cubic Mo3Si (trimolybdenum silicide) (space group Pm-3n, #223), Na impurity, rich limits set by the pure elements or spontaneous vacancies, ignoring other compounds / RPBE on r2SCAN geometries (remark: the same calculation in r2SCAN missed its lab check) / equilibrium Ea for Mo-vacancy-assisted diffusion from the ground-state site, Mo-rich: 4.29 eV / equilibrium activation energy Q for diffusion via Mo vacancies in the Si-rich limit, measured from its lowest-energy site: 3.88 eV
hexagonal MoC (molybdenum monocarbide) (space group P-6m2, #187), Ca impurity, rich limits set by the pure elements or spontaneous vacancies, ignoring other compounds / optB86b-vdW on r2SCAN geometries (remark: the same calculation in r2SCAN missed its lab check; this route is in doubt) / equilibrium Ea for Mo-vacancy-assisted diffusion from the ground-state site, Mo-rich: 8.47 eV / equilibrium activation energy Q for diffusion via Mo vacancies in the C-rich limit, measured from its lowest-energy site: 8.02 eV